compound & symmetry & theory & result \\
\hline
Sr2AgAuCu2Si4 & C222, orthorhombic & HSE06 & frequency of the lowest Γ-point optical mode (negative values denote imaginary frequencies) 60.28 cm^-1 \\
ZrZnSn & P63/mmc, hexagonal & PBEsol & computed bandgap 0.00 eV \\